First-principles data

Q: What does r2SCAN+rVV10 give for the calcium barium bromide CaBa₂Br₆ [R3̄m, rhombohedral]?
A: The lowest zone-center optical phonon frequency (negative if imaginary) is 19.30 cm-1.